Simulation summary

Nb3TeI7 [#156] | HSE06+D3 | calculated band gap 1.12 eV
Cs2YCuSb2 [P-4m2] | r2SCAN | calculated band gap 1.22 eV
K2SeBr6 [#128] | HSE06 | calculated band gap 2.47 eV
Zr2Se5S [#2] | HSE06 | calculated band gap 1.26 eV
Lu2ZnZrO6 [#146] | HSE06 | calculated band gap 5.78 eV
IrS2 [#164] | r2SCAN | calculated band gap 0.00 eV; vs experiment: IrS2 (Pnma): optical gap 0.9 eV (300 K, direct)
Fe2CoNi [I4/mmm] | PBE | calculated band gap 0.00 eV
GeF2 [#36] | DD-r2SCANH with spin-orbit coupling | calculated band gap 7.63 eV
PbSe [#87] | HSE06 | calculated band gap 1.59 eV; vs experiment: PbSe (Fm-3m): band gap 0.27 eV (approximate)
Li2Mg7 [#162] | r2SCAN | calculated band gap 0.00 eV
BaMg3TiN4 [#8] | HSE06 | calculated band gap 3.33 eV
LaCd3As3 [#194] | HSE06 | calculated band gap 0.88 eV